cubic NaBaTiBiO6 (F-43m) was studied in DFT (PBEsol), where its formation enthalpy equals -2.17 eV/atom.
Within DFT (r2SCAN), tetragonal TiIr (P4/mmm) (-2.4% uniaxial strain along [001], other dimensions held) is found to have a DOS within ~0.2 eV of E_F of 0.882 states/eV per atom, a mean Fermi speed of 4.472 10⁵ m/s and a uniaxial stress σ (positive in tension) of -9.074 GPa.
orthorhombic Cd3GeS3Te (Amm2) was studied in DFT (PBEsol), where its hole effective mass (harmonic mean over directions) equals 0.593 mₑ and its median photon energy hν for optical transitions equals 3.836 eV.
Within DFT (PBEsol), triclinic NaC9H7O7 (P-1) (-0.5% uniaxial strain along [001]) is found to have a strain-induced change in total energy of 0.029 meV per atom and a uniaxial stress σ (positive in tension) of -0.176 GPa.